Task: estimate the HSE06 hybrid DFT result for Zr substituting for Sc in Sc3RhPt3 (R-3) (8.33% Zr).
Answer: N(E) within ~0.4 eV of EF 0.393 states/eV per atom

Task: estimate the r2SCAN meta-GGA result for Re substituting for Ga in FeCo2Ga (Fm-3m) (1 in 8).
Answer: substitution energy 1.11 eV

Q: What does r²SCAN+SOC give for LaCuGa (P-62m)?
A: The N(E) within ~0.2 eV of EF is 0.537 states/eV per atom.

Task: estimate the HSE06+D3 result for a 2D form of Zr₂SSe₃ (Pmn2₁, orthorhombic) (2 layers).
Answer: cleaving energy 0.24 J m⁻²